With r2SCAN+rVV10 with HSE06 band edges, we obtain for a silicon interstitial (Siᵢ) in MgZnSe₂ (P4̄m2) (ordered alloy) (remark: a lower state may be missing; the guest may have taken a host atom's site; a further charge may be stable) a most positive stable charge state of 4 e.
With DD-RSH-CAM, we obtain for Zr on Pb's site in rock-salt PbSe (Fm-3m) (remark: a further charge may be stable; this method missed its lab check) a most positive stable charge state of 2 e and a minimum stable charge state of 0.00 e.